formula, symmetry, case, theory, remark, result
gas-phase dissociative ionization e⁻ + Si(nPr)(OMe)2 → Si(nPr)(OMe)⁺ + OCH3 + 2 e⁻, -, -, r2SCAN-D4//ωB97X-D3(BJ), not checked against measurements, thermochemical threshold energy at 0 K 10.79 eV
Cu, "Fm-3m, #225", Pd_Cu at the (111) CTB, r²SCAN, this method missed its lab check, change in the fault energy per 1% of sites (estimated for a dilute random solution) 0.4 mJ/m²
gaseous ZnH(NHtBu), -, -, PBE0-D3(BJ), -, dipole moment 0.68 D; HOMO energy -6.12 eV; computed HOMO-LUMO gap 5.80 eV; zero-point energy 377.7 kJ/mol; standard entropy at 298 K 378 J/(mol K); harmonic wavenumber of the strongest infrared band 2018 cm-1
bare (110)-oriented tungsten surface, -, "C atom (bonded to H and 2 C, and to 3 W of the surface) of intact adsorbed Ru(EtCp)2, adsorption density 0.88 nm⁻²", RPBE ΔSCF on r2SCAN+rVV10 geometries, "not checked against measurements; partly dissociated, with a bond stretched by over 18%", "core-level C 1s binding-energy shift (relative to C bonded to H, 2 C and Ru in gaseous Ru(EtCp)2, 1.43, 1.43 and 2.18 Å from its heavy neighbours, after adding the adsorbate-free surface's work function) -0.39 eV"